Calculated properties

Within rev-vdW-DF2, the band of the antisymmetric C-H stretch of CH3 bonded to O (4 modes per cell) at the reacting site after the step N-H* + SiPh(OMe)3 → N-SiPh(OMe)2* + MeOH on β-Si3N4(0001) with 6.0 NH2 and 6.0 NH per nm² (1.5 nm² cell) (remark: the product may have lower forms) is found to have a mean length of the stretching bonds of 1.103 Å.
Within DD-PBE0, an O vacancy occupied by one H in amorphous indium–gallium–tin–zinc oxide with In:Ga:Sn:Zn = 2:1:1:2 (mean of the values at the individual sites) (remark: a learned potential made the glass; not checked against measurements) is found to have a reaction energy per H of filling the vacancy from H2 gas (negative if favourable) (charge 0 when empty and +1 when filled, Fermi level at the conduction band minimum) of -0.13 eV and a reaction energy per H of filling the vacancy from H2 gas (negative if favourable) (charge +2 when empty and +1 when filled, Fermi level at the conduction band minimum) of -0.48 eV.
the near-interfacial B_Ge defect with H incorporated in GeO2-on-Ge(001) (d_int = 3.6 Å (in Ge, from interface #1)) was studied in HISS (remark: one site in one model; one charge is only metastable; the same calculation in HSE06 missed its lab check), where its transition level above valence band of Ge (-1/-2) equals 0.96 eV.
A Hf atom (in C4H12HfN2; bonded to 2 N, and to 4 O of the surface) of the adsorbed product of the step Hf(NMe2)3* → Hf(NMe2)2* + NMe2* (earlier: Hf(NMe2)4 dissociates at its bond to NMe2) on bare anatase TiO2(101) (coverage 0.86 per nm²) was studied in HSE06 ΔSCF on r2SCAN+rVV10 geometries (remark: not checked against measurements; the product may have lower forms; less sure for a transition metal in a compound), where its core-level Hf 4f7/2 binding-energy shift (relative to Hf bonded to 4 N in gaseous Hf(NMe2)4) equals 1.41 eV.
Within HSE, a vacancy–B defect pair (V_{As}–B_{Ga}) in zinc-blende GaAs (charge 0, spin 1/2, about Cs symmetry, nucleus: Ga with 4 As at 2.44 to 2.49 Å, 3.9 Å from the atom with the most spin, mean of 2 alike) (remark: this charge is never the stable one) is found to have a net spin on the atom (in its Voronoi cell) of 0.007 electrons, a net s spin on the atom (in its PAW sphere) of 0.004 electrons and a net p spin on the atom (in its PAW sphere) of 0.003 electrons.
Within HSE06 on r2SCAN geometries, an O atom (bonded to 2 Ga and 1 Zn; 3.57 Å from the defect) at interstitial H (charge -1; as a hydroxyl; nearest metals Ga at 2.3 Å, Ga at 2.6 Å, Ga at 2.7 Å, Zn at 3.0 Å and Ga at 3.2 Å) in amorphous Ga-Zn-O with Ga:Zn = 5:1 (remark: such values missed their lab check; a learned potential made the glass; metals trap two of the electrons; includes a lasting rearrangement of the glass) is found to have a quadrupole coupling C_Q of ¹⁷O of 5.78 MHz.
A Zr atom (bonded to 5 O at 1.94 to 2.16 Å; 2.0 Å from the defect's centre; 1.3 Å into the amorphous Hf0.5Zr0.5O2 from the interface) at an O vacancy (charge +2; 0.3 Å into the amorphous Hf0.5Zr0.5O2 from the interface) in a stack of all-amorphous Hf0.5Zr0.5O2-on-SiO2 stack was studied in HSE (remark: one small model of the interface; includes a wider rearrangement of the stack; atoms move off their sites), where its intrinsic-atomic-orbital (IAO) charge of Zr (ground state) equals 1.62 e.
A surface Rh atom (bonded to 9 Rh, and to Cl and W of the adsorbate; 0.1 Å above the adsorbate-free surface's top heavy atom; one of 2 alike) beside the adsorbed product of the step WCl4* → WCl3* + Cl* (earlier: WCl5 dissociates at its bond to Cl) on pristine Rh(111) (adsorbed at a surface density of 1.01 × 10¹⁴ per cm²) was studied in RPBE ΔSCF on r2SCAN+rVV10 geometries (remark: its lab check passed, but had no case like this; the product may have lower forms), where its core-level Rh 3d5/2 binding energy (from the Fermi level, calibrated to one measured line) equals 306.79 eV and its core-level Rh 3d5/2 binding-energy shift (relative to the substrate's own line) equals -0.43 eV.
a Pca2_1 HfO2 (101) slab in vacuum (8 cation layers) (top and bottom surfaces each losing 1 O per 36 Å² cell and gaining 2 Cl per O lost, polar direction c) was studied in r2SCAN+rVV10 (remark: not checked against measurements; the bare film is only metastable; it may have no barrier to the lower form; only metastable), where its change in ionisation energy from the bare film (from the bulk band edge, mean of both faces) equals 2.05 eV.
Within rev-vdW-DF2, the band of the torsion of OH bonded to Si (2 modes per cell) at the reacting site before the step Zr-O-H* + HfCl4 → Zr-O-HfCl3* + HCl (earlier: ZrCl4 binds at O-H and loses Cl as HCl, then H2O replaces the grafted group's Cl with OH, releasing HCl (three times)) on alpha-cristobalite SiO2 (101) surface carrying 4.9 × 10¹⁴ single silanols/cm² (cell area 1.6 nm²) (remark: not checked against measurements) is found to have an infrared intensity (per cell, field normal to the surface) of 20 km/mol.
A Ga atom (bonded to 5 O; to 6 O without the defect; 2.39 Å from the defect) at an O vacancy with one H 2.3 Å away (charge -1; as H on metal; the missing O was bonded to 2 In and 2 Ga; the metals nearest to the vacant site are In at 1.8 Å, Ga at 2.2 Å, In at 2.4 Å, Ga at 2.4 Å and In at 2.8 Å) in amorphous In-Ga-Zn oxide (In:Ga:Zn = 3:2:1) was studied in r²SCAN (remark: not checked against measurements; a learned potential made the glass; metals trap two of the electrons, and in HSE06 such forms are almost never as stable as charge +1; without the cell's charged background, about 0.2 eV higher per unit of positive charge; with the core hole its sign may differ), where its initial-state Ga 1s binding-energy shift (relative to its element's mean in the defect-free film) equals -0.20 eV and its initial-state Ga 1s binding-energy shift (relative to the same atom without the defect) equals 0.28 eV.
the elementary step (CH3)2NNH2* → N(CH3)2* + NH2* on the Ir(111) surface precovered by acetylacetonate (3.1 per nm²) (1.61 nm² cell, acac: acetylacetonate) was studied in rev-vdW-DF2 (remark: this method missed its lab check on clean surfaces' barriers; the layer has a lower arrangement that the search missed; the layer rearranges into a higher form than its reference, and a lower one may exist; the search may have missed a lower arrangement of the layer), where its activation barrier from the adsorbed reactant equals 0.24 eV.
A Pt–C defect pair (Pt_{Si}–C_{Si}) in diamond cubic Si (Fd-3m) (lowest-energy configuration for each charge state) was studied in HSE, where its transition level above the valence band top at a hydrostatic volume change of -1.5% (0/-1) equals 0.952 eV, its transition level above the valence band top at a hydrostatic volume change of +1.5% (0/-1) equals 0.947 eV, its transition level above the valence band top at -2% biaxial strain in the (001) plane in the most favourable orientation (0/-1) equals 0.762 eV, its transition level above the valence band top at +2% biaxial strain in the (001) plane in the most favourable orientation (0/-1) equals 0.679 eV, its transition level above the valence band top at -1% strain under uniaxial stress along [110] in the most favourable orientation (0/-1) equals 0.845 eV and its transition level above the valence band top at +1% strain under uniaxial stress along [110] in the most favourable orientation (0/-1) equals 0.920 eV.
Within rev-vdW-DF2, the reaction Ni(iPr-dad)* → Ni(CH3CH(CH3)NCHCHNC(CH3)CH3)* + H* on Al-terminated Ni2Al3(10-11) (iPr-dad: 1,4-diisopropyl-1,4-diazabutadiene) (remark: this method missed its lab check) is found to have an activation barrier from the adsorbed reactant of 0.89 eV.
Within LAK on r2SCAN geometries, a Ga atom (bonded to 5 O; 3.86 Å from the defect) at an O vacancy (charge 0; the missing O was bonded to 3 Ga; nearest metals Ga at 1.5 Å, In at 2.2 Å, Ga at 2.8 Å, Ga at 2.9 Å and Ga at 3.4 Å) in amorphous In-Ga-O with In:Ga = 1:2 (remark: such values missed their lab check; a learned potential made the glass) is found to have a quadrupole coupling C_Q of ⁷¹Ga of 12.9 MHz.
Co→Rh substitution (Co in place of Rh) at the Σ3 (112)[1-10] symmetric tilt GB in CsCl-structure RhAl (A = 0.87 nm² per solute) was studied in r²SCAN (remark: not checked against measurements), where its segregation energy from a substitutional site in bulk RhAl (negative if bound) (most stable site) equals -0.17 eV.